Relaxed structures from a DFT study of Zn on Al's site at the Sb core of the 30° Shockley partial in AlSb (F-43m)

They can include metastable forms and reference structures, such as a clean host or a free molecule. Learned potentials proposed many of the starting structures, and made any amorphous part.

The defect in the dipole's cell (Al287Sb288Zn, charge -1), relaxed in r2SCAN:
576
Lattice="23.3494 -21.4254 1.0394 22.1577 21.4254 -0.9375 0 0 17.4789" pbc="T T T"
Sb 13.611 10.252 -0.4
Al 16.154 11.132 -0.262
Al 31.284 11.175 -0.327
Sb 18.73 6.686 -0.212
Sb 26.308 6.666 -0.178
Al 21.26 7.565 -0.176
Al 28.823 7.557 -0.237
Sb 21.23 10.239 -0.19
Sb 28.79 10.223 -0.24
Al 23.756 11.123 -0.184
Sb 16.183 13.814 -0.234
Al 18.723 14.698 -0.156
Al 26.277 14.684 -0.179
Sb 23.868 3.104 -0.091
Al 18.799 4.013 -0.14
Al 26.382 3.996 -0.118
Sb 23.755 13.799 -0.145
Sb 18.793 17.375 -0.063
Sb 26.306 17.361 -0.096
Al 23.996 0.432 0.04
Al 16.568 0.457 0.047
Al 21.334 18.281 -0.037
Sb 14.119 -0.488 0.134
Al 14.099 -3.177 0.301
Al 29.268 -3.115 0.253
Sb 31.911 -7.558 0.422
Sb 34.464 -3.906 0.416
Zn 11.687 -6.901 0.494
Al 34.443 -6.61 0.524
Sb 11.718 -4.298 0.506
Sb 9.17 -7.617 0.646
Al 6.658 -3.16 0.771
Al 37.026 -3.063 0.911
Sb 6.701 -0.461 0.932
Al 4.255 0.482 1.044
Sb 44.902 -0.462 1.166
Al 42.403 0.447 1.232
Sb 4.61 3.142 1.32
Sb 37.194 -0.403 1.367
Al 7.178 4.013 1.395
Sb 7.237 6.694 1.496
Al 37.579 4.084 1.616
Sb 37.618 6.744 1.654
Al 9.789 7.55 1.701
Sb 12.439 3.075 1.825
Sb 35.072 3.26 1.809
Al 32.588 7.635 1.804
Sb 32.572 10.29 1.823
Al 12.343 11.175 1.761
Sb 14.911 6.684 1.868
Sb 30.096 6.682 1.938
Sb 17.429 10.247 1.936
Al 27.532 11.116 1.95
Sb 10.434 -0.671 1.994
Al 14.966 4.006 1.951
Al 30.159 4.008 2.005
Sb 22.525 6.671 2.018
Al 17.447 7.57 1.96
Al 25.047 7.557 2.007
Sb 25.012 10.229 1.997
Al 19.964 11.13 1.993
Sb 19.978 13.807 2.032
Sb 27.519 13.786 1.992
Sb 32.741 -0.45 2.12
Sb 20.074 3.113 2.068
Sb 27.653 3.109 2.07
Al 22.596 3.998 2.082
Al 22.508 14.697 2.05
Sb 22.564 17.374 2.142
Al 25.091 18.277 2.115
Sb 25.3 -0.459 2.22
Al 12.817 0.445 2.248
Al 20.232 0.444 2.244
Al 27.811 0.437 2.181
Sb 17.727 -0.454 2.29
Sb 20.402 -18.297 2.395
Al 22.921 -17.39 2.358
Sb 22.991 -14.714 2.441
Al 22.985 -6.689 2.449
Sb 22.926 -4.015 2.375
Al 17.863 -3.13 2.403
Al 25.446 -3.129 2.381
Al 17.969 -13.8 2.505
Al 25.519 -13.823 2.452
Sb 17.972 -11.132 2.531
Sb 25.546 -11.145 2.482
Al 28.077 -10.259 2.53
Al 20.487 -10.247 2.484
Sb 20.467 -7.574 2.464
Sb 28.071 -7.58 2.5
Sb 15.368 -4.04 2.49
Sb 30.564 -4.008 2.48
Al 33.09 -3.073 2.532
Al 15.387 -6.722 2.557
Al 30.604 -6.685 2.581
Al 10.423 -3.298 2.584
Al 35.056 0.722 2.619
Sb 33.165 -11.177 2.69
Al 12.939 -10.253 2.683
Sb 12.9 -7.613 2.68
Sb 35.716 -7.553 2.741
Al 7.881 -6.774 2.811
Sb 7.901 -4.102 2.902
Al 38.266 -6.699 2.98
Al 8.169 0.457 2.998
Sb 38.326 -4.02 3.07
Al 40.89 -3.143 3.17
Sb 3.084 -0.463 3.237
Al 0.593 0.456 3.3
Sb 41.153 -0.473 3.397
Al 38.656 0.402 3.502
Sb 8.5 3.085 3.564
Sb 38.803 3.102 3.749
Al 11.077 3.912 3.942
Sb 11.074 6.618 3.917
Al 36.368 7.612 3.863
Al 33.869 4.184 4.005
Sb 33.828 6.821 3.995
Al 13.608 7.555 4.029
Sb 13.611 10.251 3.972
Al 31.316 11.148 4.028
Al 28.835 7.573 4.127
Sb 28.801 10.243 4.125
Al 16.151 11.138 4.11
Sb 16.173 13.822 4.141
Sb 16.253 3.111 4.177
Sb 31.426 3.109 4.176
Al 18.788 3.999 4.234
Al 26.386 4 4.248
Sb 18.723 6.675 4.16
Sb 26.32 6.674 4.189
Al 21.254 7.56 4.195
Sb 21.23 10.236 4.18
Al 23.757 11.125 4.185
Sb 23.765 13.803 4.224
Al 18.714 14.699 4.22
Al 26.289 14.693 4.189
Al 31.52 0.414 4.329
Sb 23.874 3.109 4.275
Sb 18.774 17.376 4.319
Sb 26.348 17.375 4.27
Al 21.312 18.28 4.339
Sb 21.534 -0.455 4.416
Sb 29.019 -0.459 4.412
Al 16.402 0.444 4.442
Al 24.037 0.438 4.396
Sb 24.166 -18.29 4.537
Al 19.146 -17.398 4.596
Al 26.703 -17.386 4.552
Sb 26.781 -14.709 4.641
Al 21.73 -13.822 4.634
Sb 24.257 -7.58 4.642
Sb 19.147 -4.021 4.583
Sb 26.729 -4.022 4.589
Al 21.655 -3.127 4.552
Al 29.254 -3.121 4.63
Sb 13.876 -0.476 4.558
Sb 19.213 -14.719 4.672
Al 29.32 -13.822 4.71
Sb 21.749 -11.145 4.665
Sb 29.358 -11.139 4.729
Al 16.715 -10.253 4.731
Al 24.272 -10.255 4.663
Sb 16.699 -7.584 4.716
Al 19.206 -6.695 4.655
Al 26.785 -6.696 4.671
Al 14.092 -3.151 4.665
Sb 14.214 -11.164 4.826
Al 31.899 -10.249 4.849
Sb 31.916 -7.554 4.791
Sb 34.483 -3.904 4.781
Al 11.648 -6.713 4.852
Al 34.451 -6.61 4.89
Sb 11.586 -4.008 4.88
Sb 9.135 -7.611 5.001
Al 6.722 -3.164 5.125
Sb 6.98 -0.476 5.238
Al 35.116 0.72 5.233
Al 37.067 -3.097 5.259
Al 4.453 0.451 5.375
Sb 44.823 -0.463 5.561
Al 42.325 0.449 5.638
Sb 37.431 -0.472 5.714
Sb 4.64 3.126 5.679
Al 7.196 4.003 5.744
Sb 7.248 6.687 5.853
Al 37.607 4.08 5.956
Sb 37.631 6.739 6.025
Sb 35.116 3.235 6.133
Al 9.795 7.55 6.064
Al 12.343 11.177 6.13
Sb 12.398 3.045 6.218
Sb 14.897 6.663 6.242
Al 32.582 7.635 6.207
Sb 32.566 10.291 6.212
Al 14.943 3.978 6.33
Al 30.149 4.012 6.342
Sb 30.089 6.687 6.308
Al 17.437 7.558 6.329
Sb 17.425 10.238 6.303
Al 27.535 11.111 6.321
Sb 20.081 3.114 6.435
Sb 27.644 3.11 6.44
Al 22.602 3.999 6.45
Sb 22.529 6.672 6.385
Al 25.051 7.557 6.373
Sb 25.014 10.229 6.365
Al 19.961 11.123 6.361
Sb 19.98 13.801 6.398
Sb 27.52 13.781 6.363
Al 22.51 14.696 6.416
Sb 32.961 -0.39 6.472
Sb 22.571 17.373 6.5
Al 25.098 18.283 6.469
Sb 17.757 -0.459 6.592
Sb 25.269 -0.461 6.611
Al 20.256 0.444 6.576
Al 27.769 0.437 6.582
Al 22.909 -17.39 6.732
Sb 20.385 -18.297 6.769
Sb 22.987 -14.713 6.812
Al 25.513 -13.815 6.824
Sb 20.471 -7.575 6.843
Al 22.988 -6.69 6.824
Sb 15.375 -4.042 6.836
Sb 22.923 -4.017 6.752
Sb 30.589 -3.986 6.844
Al 17.874 -3.133 6.756
Al 25.442 -3.131 6.755
Al 12.665 0.422 6.801
Al 17.979 -13.802 6.873
Sb 17.979 -11.133 6.907
Sb 25.547 -11.138 6.852
Al 28.08 -10.25 6.903
Al 20.494 -10.248 6.857
Sb 28.082 -7.57 6.87
Al 15.424 -6.718 6.901
Al 30.617 -6.669 6.949
Al 33.121 -3.039 6.889
Al 12.94 -10.29 7.008
Sb 12.921 -7.631 7.004
Sb 33.166 -11.178 7.058
Sb 35.711 -7.551 7.114
Al 7.878 -6.773 7.212
Al 10.381 -3.289 7.184
Sb 7.867 -4.11 7.309
Al 38.258 -6.694 7.362
Sb 38.307 -4.013 7.468
Sb 3.129 -0.455 7.529
Al 40.868 -3.134 7.553
Al 0.631 0.457 7.616
Al 8.006 0.48 7.554
Sb 10.372 -0.67 7.809
Sb 41.06 -0.458 7.82
Al 38.554 0.473 7.964
Sb 8.463 3.111 7.954
Sb 38.788 3.145 8.136
Al 36.365 7.617 8.227
Al 11.056 3.925 8.325
Al 33.869 4.061 8.348
Sb 11.064 6.626 8.289
Sb 13.61 10.251 8.34
Sb 33.854 6.731 8.354
Al 13.603 7.556 8.399
Al 31.3 11.142 8.41
Sb 16.274 3.111 8.544
Sb 31.392 3.137 8.535
Sb 18.73 6.683 8.528
Al 28.828 7.558 8.502
Sb 21.23 10.238 8.55
Sb 28.793 10.229 8.499
Al 16.153 11.132 8.477
Sb 16.181 13.813 8.506
Al 31.606 0.475 8.616
Sb 23.87 3.106 8.648
Al 18.798 4.01 8.6
Al 26.385 3.999 8.622
Sb 26.311 6.671 8.562
Al 21.26 7.564 8.564
Al 23.757 11.123 8.555
Sb 23.757 13.799 8.594
Al 18.722 14.698 8.584
Al 26.279 14.686 8.561
Sb 26.303 17.363 8.643
Sb 29.098 -0.448 8.746
Sb 18.793 17.375 8.676
Al 21.333 18.282 8.703
Sb 21.487 -0.453 8.798
Al 23.998 0.434 8.779
Al 16.569 0.452 8.786
Sb 24.176 -18.291 8.897
Al 26.713 -17.389 8.908
Al 21.642 -3.126 8.923
Sb 14.115 -0.493 8.874
Al 19.147 -17.394 8.976
Sb 19.214 -14.717 9.046
Sb 26.785 -14.712 9.001
Al 21.731 -13.821 9.007
Sb 21.756 -11.144 9.036
Al 24.278 -10.253 9.035
Sb 24.268 -7.577 9.013
Al 19.194 -6.691 9.024
Al 26.794 -6.689 9.039
Sb 19.13 -4.016 8.957
Sb 26.741 -4.013 8.956
Al 14.141 -3.178 9.039
Al 29.269 -3.114 8.993
Al 29.326 -13.834 9.073
Sb 29.359 -11.148 9.097
Al 16.708 -10.255 9.1
Sb 16.681 -7.583 9.091
Sb 14.192 -11.14 9.196
Al 31.898 -10.253 9.217
Sb 31.911 -7.558 9.162
Al 11.691 -6.875 9.239
Sb 11.71 -4.243 9.247
Sb 34.464 -3.907 9.156
Al 34.443 -6.61 9.263
Sb 9.137 -7.629 9.382
Al 6.652 -3.157 9.511
Al 37.026 -3.063 9.65
Sb 6.701 -0.461 9.671
Al 4.254 0.482 9.784
Sb 44.902 -0.463 9.905
Al 42.403 0.447 9.971
Sb 37.194 -0.404 10.106
Sb 4.61 3.141 10.06
Al 7.179 4.01 10.134
Sb 7.238 6.691 10.235
Al 37.58 4.078 10.355
Sb 37.622 6.737 10.393
Al 9.789 7.55 10.441
Sb 35.072 3.259 10.55
Al 32.589 7.625 10.546
Al 12.343 11.174 10.5
Sb 12.439 3.07 10.565
Sb 14.91 6.682 10.607
Sb 32.57 10.284 10.574
Sb 10.437 -0.678 10.736
Al 14.966 4.003 10.692
Al 30.16 4.007 10.744
Sb 30.096 6.682 10.68
Al 17.447 7.568 10.699
Al 25.049 7.558 10.748
Sb 17.429 10.246 10.675
Sb 25.015 10.231 10.736
Al 19.963 11.129 10.732
Al 27.536 11.115 10.695
Sb 27.525 13.786 10.728
Sb 20.075 3.113 10.808
Sb 27.653 3.109 10.81
Al 22.597 3.999 10.821
Sb 22.527 6.672 10.757
Sb 19.977 13.806 10.771
Al 22.506 14.697 10.789
Sb 32.741 -0.45 10.859
Al 27.812 0.437 10.921
Sb 22.563 17.374 10.881
Al 25.089 18.278 10.857
Sb 17.728 -0.453 11.032
Sb 25.301 -0.458 10.959
Al 12.82 0.441 10.994
Al 20.233 0.444 10.983
Sb 20.402 -18.298 11.135
Al 22.921 -17.391 11.098
Sb 22.927 -4.015 11.115
Al 17.872 -3.128 11.144
Al 25.448 -3.128 11.12
Sb 22.992 -14.715 11.181
Al 17.972 -13.805 11.244
Al 25.519 -13.823 11.192
Sb 25.546 -11.146 11.223
Al 20.493 -10.249 11.222
Sb 20.473 -7.575 11.204
Sb 28.072 -7.58 11.241
Al 22.991 -6.688 11.188
Sb 15.373 -4.035 11.242
Sb 30.564 -4.008 11.22
Sb 17.978 -11.136 11.272
Al 28.078 -10.258 11.27
Al 15.42 -6.713 11.29
Al 30.604 -6.685 11.321
Al 33.09 -3.073 11.272
Sb 33.165 -11.178 11.429
Al 12.941 -10.287 11.415
Sb 12.92 -7.626 11.449
Al 10.408 -3.293 11.368
Al 35.056 0.721 11.359
Sb 35.715 -7.553 11.48
Al 7.884 -6.762 11.591
Sb 7.889 -4.095 11.646
Al 38.265 -6.699 11.72
Al 8.166 0.452 11.742
Sb 38.325 -4.02 11.81
Al 40.889 -3.143 11.909
Sb 3.083 -0.463 11.976
Al 0.592 0.456 12.04
Sb 41.152 -0.473 12.137
Al 38.655 0.402 12.242
Sb 8.502 3.081 12.303
Sb 38.803 3.102 12.491
Al 36.369 7.612 12.598
Al 11.079 3.911 12.683
Al 33.869 4.185 12.745
Sb 11.074 6.617 12.655
Sb 33.829 6.822 12.738
Sb 13.611 10.25 12.711
Al 13.608 7.554 12.768
Al 16.151 11.138 12.849
Al 31.317 11.148 12.786
Sb 16.254 3.111 12.917
Sb 31.426 3.11 12.916
Sb 18.723 6.675 12.899
Sb 26.321 6.674 12.929
Al 21.254 7.56 12.935
Al 28.835 7.573 12.87
Sb 21.23 10.236 12.918
Sb 28.801 10.243 12.869
Al 23.757 11.125 12.925
Sb 16.173 13.822 12.88
Al 26.289 14.693 12.93
Sb 23.875 3.109 13.015
Al 18.789 4 12.974
Al 26.386 4 12.989
Sb 23.765 13.803 12.96
Al 18.714 14.7 12.959
Sb 26.347 17.375 13.01
Al 24.037 0.438 13.135
Al 31.52 0.415 13.069
Sb 18.773 17.376 13.059
Al 21.311 18.28 13.079
Sb 21.534 -0.454 13.156
Sb 29.019 -0.459 13.151
Al 16.402 0.445 13.186
Sb 24.166 -18.29 13.277
Al 19.146 -17.398 13.337
Al 26.703 -17.386 13.292
Sb 19.147 -4.02 13.326
Sb 26.729 -4.022 13.329
Al 21.655 -3.126 13.291
Sb 13.875 -0.475 13.304
Sb 19.213 -14.719 13.413
Sb 26.781 -14.709 13.38
Al 21.73 -13.822 13.374
Al 29.32 -13.823 13.449
Sb 21.749 -11.144 13.406
Al 24.272 -10.255 13.403
Sb 24.257 -7.579 13.383
Al 19.207 -6.694 13.39
Al 26.785 -6.696 13.411
Al 14.093 -3.15 13.422
Al 29.254 -3.12 13.37
Sb 29.359 -11.139 13.468
Al 16.716 -10.253 13.467
Sb 16.701 -7.584 13.459
Sb 31.916 -7.554 13.531
Sb 34.483 -3.904 13.521
Sb 14.215 -11.164 13.566
Al 31.899 -10.249 13.588
Al 11.649 -6.714 13.639
Al 34.45 -6.609 13.63
Sb 11.588 -4.008 13.641
Sb 9.136 -7.612 13.763
Al 6.72 -3.163 13.885
Al 37.067 -3.096 13.999
Sb 6.978 -0.476 13.983
Al 35.116 0.722 13.973
Al 4.451 0.452 14.115
Sb 44.822 -0.462 14.3
Al 42.325 0.45 14.378
Sb 4.64 3.126 14.419
Sb 37.431 -0.471 14.455
Al 7.197 4.003 14.484
Sb 7.248 6.687 14.591
Al 37.605 4.087 14.696
Sb 37.627 6.746 14.766
Al 9.795 7.55 14.803
Sb 35.116 3.237 14.874
Al 32.581 7.646 14.949
Al 12.343 11.177 14.87
Sb 12.399 3.049 14.957
Sb 14.898 6.666 14.981
Sb 30.091 6.688 15.049
Sb 17.426 10.239 15.042
Sb 32.57 10.299 14.965
Al 14.944 3.981 15.07
Al 30.148 4.014 15.082
Sb 22.528 6.671 15.124
Al 17.438 7.559 15.069
Al 25.05 7.556 15.114
Sb 25.012 10.228 15.105
Al 19.962 11.124 15.1
Al 27.532 11.112 15.067
Sb 19.981 13.801 15.136
Sb 27.514 13.781 15.1
Sb 32.96 -0.389 15.212
Sb 20.081 3.114 15.175
Sb 27.644 3.109 15.18
Al 22.601 3.999 15.189
Al 22.511 14.695 15.154
Sb 22.572 17.373 15.239
Al 25.099 18.282 15.212
Sb 17.757 -0.459 15.333
Al 20.255 0.444 15.316
Al 27.768 0.437 15.322
Sb 25.269 -0.462 15.351
Sb 20.385 -18.296 15.509
Al 22.909 -17.389 15.472
Sb 22.921 -4.017 15.492
Al 17.864 -3.134 15.499
Al 25.441 -3.131 15.494
Al 12.662 0.427 15.549
Sb 22.986 -14.712 15.552
Al 17.975 -13.797 15.612
Al 25.513 -13.814 15.563
Sb 17.973 -11.129 15.649
Sb 25.546 -11.137 15.592
Al 20.488 -10.246 15.596
Al 28.08 -10.25 15.642
Sb 20.464 -7.574 15.583
Sb 28.081 -7.57 15.61
Al 15.394 -6.728 15.635
Al 22.983 -6.691 15.563
Sb 15.371 -4.045 15.589
Sb 30.589 -3.986 15.584
Al 33.121 -3.038 15.629
Al 12.94 -10.257 15.74
Al 30.616 -6.669 15.689
Sb 33.167 -11.178 15.797
Sb 12.91 -7.618 15.773
Sb 35.711 -7.551 15.853
Al 7.878 -6.784 15.993
Al 10.397 -3.292 15.966
Al 38.259 -6.694 16.102
Sb 7.877 -4.114 16.053
Sb 38.307 -4.013 16.208
Al 40.868 -3.133 16.293
Sb 3.128 -0.456 16.269
Al 8.007 0.486 16.298
Al 0.631 0.457 16.355
Sb 10.369 -0.663 16.549
Sb 41.059 -0.456 16.56
Al 38.553 0.476 16.703
Sb 8.462 3.117 16.694
Sb 38.786 3.15 16.875
Sb 11.065 6.628 17.028
Al 36.361 7.633 16.967
Al 11.055 3.927 17.064
Al 33.867 4.066 17.088
Sb 33.853 6.735 17.094
Al 13.604 7.557 17.138
Sb 16.277 3.116 17.283
Sb 31.392 3.138 17.274
Al 31.606 0.476 17.355
Sb 21.485 -0.455 17.538
Sb 29.097 -0.449 17.485
Sb 24.176 -18.291 17.637
Al 26.713 -17.389 17.648
Al 19.145 -17.391 17.715
Sb 26.785 -14.711 17.74
Al 21.729 -13.819 17.746
Sb 19.126 -4.017 17.697
Sb 26.739 -4.014 17.695
Al 21.637 -3.127 17.662
Sb 19.211 -14.713 17.785
Al 29.326 -13.833 17.811
Sb 21.752 -11.143 17.776
Sb 29.359 -11.147 17.835
Al 24.274 -10.253 17.775
Al 16.694 -10.245 17.84
Sb 16.666 -7.575 17.831
Sb 24.264 -7.577 17.752
Al 19.178 -6.693 17.764
Al 26.791 -6.689 17.779
Sb 14.179 -11.127 17.936
Al 31.898 -10.253 17.956
